Computed values

| crystal | space group | system | functional | remark | ionization energy [eV] |
|---|---|---|---|---|---|
| (110) monoclinic Cu2Al2TeSe3 surface | #5 | Cu-terminated, with Se beneath, from the bulk band edges | r²SCAN | - | 5.14 |
| (011) orthorhombic SrErCuS3 surface | #63 | Cu-terminated, with S beneath, from the bulk band edges | HSE | 4f levels left out | 6.06 |
| (11-20) rhombohedral CaBiO3 surface | #146 | O-terminated, with O and O beneath, from the bulk band edges | HSE | - | 5.75 |
| (011) monoclinic ScVO2(SeO3)2 surface | #14 | terminated by a half-occupied layer of O, with Se, O, O, a half-occupied layer of O and ScO beneath, from the bulk band edges | r²SCAN | - | 7.43 |
| BaAl4Se7 | Pc | (010) surface, ending in Se (out of 3 Se) over Se, from the bulk band edges | r²SCAN+rVV10 | - | 6.38 |
| (101) scheelite-type LiBiF4 surface | - | F-terminated, with Li beneath, from the bulk band edges | HSE | - | 8.50 |
| Na3HoCl6 | P21/c | (010) surface, ending in Cl over Cl, from the bulk band edges | r²SCAN+rVV10 | 4f levels left out | 8.05 |
| (010) orthorhombic BaCaZnP2 surface | #36 | Ba-terminated, with P beneath, from the bulk band edges | HSE | - | 2.58 |
| (100) tetragonal CaCoN surface | #131 | Ca2N-terminated, with Co2N beneath, from the bulk band edges | HSE | - | 3.49 |
| (110) tetragonal Zn2SnSiAs4 surface | #82 | As-terminated, with ZnSi beneath, from the bulk band edges | r²SCAN | - | 5.28 |
| (01-12) rhombohedral K2SrNb6Cl18 surface | #148 | Cl-terminated, with K, 2 Cl and Nb beneath, from the bulk band edges | r²SCAN | - | 4.99 |
| Cu2CoSnSe4 | I-42m | (110) surface, ending in CoSnSe2 over Se, from the bulk band edges | r²SCAN | - | 5.19 |